Computed values

According to DFT (r2SCAN), omega-phase Zr (nonmagnetic calculation) has a crystal density of 6.55 g cm⁻³, an atomisation energy per atom of 5.69 eV atom⁻¹ and a density of states at the Fermi energy of 0.854 per eV per atom. As measured, Zr (P63/mmc) has a cohesive energy of 609.8 kJ/mol, or 6.32 eV per atom. As measured, Zr (ω, P6/mmm) has a density of 6.59 g/cm³. According to r²SCAN+rVV10, SiB2O5 [R32] has a formation energy from the elements of -2.70 eV atom⁻¹. According to derived from DFT (r²SCAN), InTlCs2S4 [#5] has an energy gap E_g of the r²SCAN calculation used as input to G₀W₀ of 2.41 eV. At the r²SCAN+rVV10 level, Ag5S3 [#38] shows a formation energy from the elements of -0.08 eV atom⁻¹. At the DFT (r2SCAN) level, MnTi2 [#139] shows a crystal density of 5.66 g cm⁻³, an E_hull (compound itself excluded from the hull) of 25 meV atom⁻¹, an atomisation energy per atom of 4.26 eV atom⁻¹ and a density of states at the Fermi energy of 0.68 per eV per atom. According to hybrid DFT (HSE06), Ca2Bi2SiO4(PO4)2 [P1] has a calculated smallest direct band-gap energy E_g,dir of 4.62 eV. At the DFT (r2SCAN) level, NaSrNbVO6 [Fdd2] shows a calculated smallest direct band-gap energy E_g,dir of 0.47 eV and a calculated electronic band gap E_g with SOC included of 0.45 eV. According to DFT (r2SCAN), the (0001) surface of Fe4In2O9 [P-3c1] has an ionisation energy of 4.85 eV. At the DFT (r2SCAN) level, Cd5Mn2Fe8Ga6S28 [I-42m] shows a bulk modulus of 40 GPa. According to DFT (r2SCAN), CoAlB3O8H [#64] has a bulk modulus of 257 GPa. At the DFT (r2SCAN) level, TaAg2SbO6 [#74] shows a formation energy from the elements of -1.67 eV atom⁻¹. At the r²SCAN+rVV10 level, MoHf2O7 [#2] shows a crystal density of 7.70 g cm⁻³, an E_hull (compound itself excluded from the hull) of 43 meV atom⁻¹ and an atomisation energy per atom of 7.05 eV atom⁻¹. According to DFT (r2SCAN), PtRh2La3 [#11] has a V/N of 25.1 A^3/atom. At the r²SCAN+U level, VSb2O6 [#162] shows a magnetic moment per atom of 0.00 μB/atom. According to DFT (r2SCAN), VBaC [#129] has a V/N of 26.4 A^3/atom. According to DFT (r2SCAN), Sc2Mn2Ba3Si2O5 [#139] (remark: the magnetic order is undecided) has a magnetic moment per atom of 0.47 μB/atom. At the r²SCAN+rVV10 level, MoH2F8 [#1] shows a formation energy from the elements of -2.29 eV atom⁻¹. At the r²SCAN+rVV10 level, Co3NbP2 [#59] shows a highest magnetic moment on any atom of 1.38 Bohr magnetons, a magnetization of 0.26 T, a modulus of the electron spin polarization P(E_F) of 44 % and a ferromagnetic stabilization energy relative to the lowest competing magnetic order of 5 meV per magnetic atom. At the DFT (r2SCAN) level, AlIrMn [#123] shows a magnetic moment per atom of 0.00 μB/atom. At the r²SCAN+U level, FeVB2O6 [#14] shows a magnetic moment per atom of 0.00 μB/atom. At the DFT (r2SCAN) level, the (112) surface of Mn4OsIr2Ga [Pmm2] shows a surface formation energy of 2.06 J m⁻². At the DFT (r2SCAN) level, Zr3MnN5 [#194] shows a formation energy from the elements of -1.46 eV atom⁻¹. At the DFT (r2SCAN) level, ScFe3Li2Te6 [#162] shows a crystal density of 5.83 g cm⁻³, an E_hull (compound itself excluded from the hull) of 129 meV atom⁻¹, an atomisation energy per atom of 3.45 eV atom⁻¹ and a density of states at the Fermi energy of 0.58 per eV per atom. According to r²SCAN+rVV10, SnGaNa [#216] has a bulk modulus of 38 GPa.